Simulation summary

We ran HSE06 on GaNaAs [No. 12] (at 3 GPa) and found that its calculated band-gap energy is 0.85 eV.
When Au3Sc2Ca [No. 123] is calculated with PET-MAD-S 1.6 (machine-learned potential), the C44 is 33.90 GPa, the ν (Hill average) is 0.308, the longitudinal wave velocity of the polycrystalline aggregate is 3.603 km/s, the transverse sound velocity v_t of the polycrystalline aggregate is 1.898 km/s and the θ_D from the mean sound velocity is 229.6 K.